When HfZr2Pt4Sb4 (I-42m) is calculated with r2SCAN, the Pugh ratio (K/G) is 2.35, the longitudinal acoustic velocity is 4.29 km/s, the shear-wave speed cs is 2.24 km/s, the mean sound speed is 2.50 km/s, the Debye temperature is 261 K and the amorphous limit of the lattice thermal conductivity is 0.60 W m⁻¹ K⁻¹.